Computed values

hydroxylated α-cristobalite SiO2(101) (single silanols, 4.9 OH/nm²), band of the Si-O stretch of O bonded to Hf and Si (one mode per cell) at the reacting site after the step Hf-O-H* + GaMe3 → Hf-O-GaMe2* + CH4 (earlier: HfCl4 binds at O-H and loses Cl as HCl, then H2O replaces the grafted group's Cl with OH, releasing HCl (three times)), 1.6 nm² surface cell; PBEsol (remark: the product may have lower forms); mean length of the stretching bonds 1.622 Å